RPA@PBEsol//r2SCAN+rVV10 predicts that CH4 adsorbed on the hydroxylated monoclinic HfO2 (-111) surface (2.3 terminal OH/nm² and 2.3 bridging OH/nm²) (coverage 0.76 per nm², intact) (remark: not checked against measurements) has an adsorption energy (negative if bound) of -0.19 eV.
r2SCAN with HSE06 band edges + a hydrogenic model with r2SCAN's band mass predicts that Si on Al's site in wurtzite AlN in P63mc (in the growth that favours it most, with chemical potentials relative to the elements of 0 eV for Si and -1.02 eV for Al) (remark: not checked against measurements) has a formation energy in the 0 charge state with the Fermi level at the valence band maximum of 2.42 eV.
r2SCAN+rVV10 on rescaled rev-vdW-DF2 geometries predicts that W in place of one Al atom in the top plane of the Al/Ru-terminated RuAl(110) surface (remark: the same calculation in rev-vdW-DF2 missed its lab check on pure metals; the slab may have a lower magnetic state) has an E_sub (W replacing Al, solid W and Al as references) of 1.08 eV and a segregation energy relative to the equivalent site 4.2 Å below the surface (negative if this site is favored) of 0.79 eV.
r2SCAN+rVV10 gives tetrakis(dimethylamido)hafnium adsorbed on a full inhibitor layer of butylphosphonic acid (bound by BuPO3H2 + OH* → PC4H10O3* + H2O; 4.7 per nm²), less one molecule per cell, on amorphous Ta2O5 with 4.7 OH per nm² (1.27 nm² cell) (remark: one patch of a glass that a learned potential made; the reference layer relaxed to a lower form; the slab has a lower form) a shortest distance from the molecule's N to an inhibitor's H of 1.65 Å, a precursor Hf height above the top non-hydrogen atom of the undisturbed layer of 0.1 Å and a net QTAIM (Bader) charge of the adsorbed species of 0.11 e.
PBE0-D3(BJ)/SMD//B3LYP-D4 with no outer waters predicts that the aqueous conversion of [Co(C2H8N2)(H2O)4]³⁺ (octahedral, singlet, ligand bound by 2 amine N) to [Co(C2H8N2)(H2O)5]³⁺ (octahedral, quintet, ligand bound by 1 amine N) (balanced by liquid water; ligand, in any protonation state: ethylenediamine) (remark: not checked against measurements) has a standard ΔG at 25 °C of 29.8 kJ/mol.
RPBE//PBE0-D3(BJ) gives the gas-phase reaction Al(CH2CHCH2)Cl2 → Al(CH2CHCH)Cl + HCl (remark: the same calculation in ωB97M-V missed its lab check on main-group barriers; the saddle lies below the separated products) an enthalpy of activation at 298 K for a single step of 206.4 kJ/mol.
HSE06-D3//r2SCAN+rVV10 predicts that AlCl3 on fluorinated bixbyite In2O3(111) (3.4 bridging F/nm²) (coverage 0.56 per nm², intact) (remark: not checked against measurements; counts from the monomer, though the vapour can be largely dimers; a bond of the surface opens) has an adsorption energy (negative if bound) of -2.98 eV.
r2SCAN+rVV10 predicts that a C atom (in CF2; bonded to 2 F, and to O and Si of the surface) of reacted CF2 (turned into CHF2O (with OH from the slab, on Si)) on (101) surface of α-cristobalite SiO2 with a single-silanol density of 4.9 nm⁻² (coverage 0.61 per nm²) (remark: other products may be lower) has a C-F bond distance of 1.37 Å, an adsorbate–surface C–O bond length of 1.38 Å, an adsorbate–surface C–Si bond length of 1.91 Å and a height above the topmost non-hydrogen atom of the adsorbate-free surface of 0.4 Å.
LAK on r2SCAN geometries gives an O atom (bonded to 1 In, 1 Ga and 1 Zn at 1.79 to 2.12 Å) in amorphous In-Ga-Zn oxide (In:Ga:Zn = 1:3:2) (defect-free, quenched sample 5) (remark: such values missed their lab check; a learned potential made the glass) a ¹⁷O quadrupolar coupling constant C_Q of 5.40 MHz.
DFT (r2SCAN) gives an O atom (bonded to 2 In and 2 Ga; 3.15 Å from the defect) at interstitial H (charge -1; as a hydroxyl; nearest metals Zn at 2.6 Å, In at 2.6 Å, In at 2.7 Å, Ga at 3.0 Å and In at 3.4 Å) in amorphous InGaZnO4 generated with a cooling rate of 270 K/ps (remark: such values missed their lab check; a learned potential made the glass; metals trap two of the electrons, and in HSE06 such forms are almost never as stable as charge +1) a ¹⁷O quadrupolar coupling constant C_Q of 3.13 MHz and an asymmetry η_Q of the quadrupole coupling tensor of 0.79.
PBEsol ΔSCF on HSE06 geometries predicts that a Hf atom (bonded to 6 O at 1.97 to 2.55 Å; 1.9 Å into the amorphous HfO2 from the interface) in a stack of HfO2 on the Ga-terminated GaAs(001) surface (remark: atoms' shifts narrowly missed their lab check; one small model of the interface; the frozen core made Hf's shifts 21% too large in test molecules) has a Hf 4f core-level shift with respect to the mean binding energy in the a-HfO2 interior of 0.11 eV, a ΔE_B(Hf 4f, initial state) relative to the amorphous HfO2 interior mean of 0.20 eV and a final-state (relaxation) component of the Hf 4f chemical shift referenced to the mean peak position inside the amorphous HfO2 of -0.09 eV.
ωB97M-V/SMD//B3LYP-D4 with no outer waters and a literature proton hydration energy predicts that the acid dissociation [Mo(OH)3(H2O)3]⁺ ⇌ [Mo(OH)4(H2O)2] + H⁺ in water (remark: this method missed its lab check; the method's mean absolute error on like measurements is 4.1 log units) has a pKa (25 °C) of 1.8 and a standard molar Gibbs energy of reaction at 25 °C of 10.2 kJ/mol.